First-principles data

| compound | symmetry | case | functional | result |
|---|---|---|---|---|
| rhombohedral MoCoSi$_4$ | R$\bar{3}$m, rhombohedral | 1.5 GPa | DFT-PBEsol | mean density of states in a window of roughly ±0.2 eV centred on E$_F$ 0.409 states/eV per atom |
| PbSb2O6-type SrSb2O6 | P-31m | - | DFT-PBE | electron band mass 0.41 m₀ |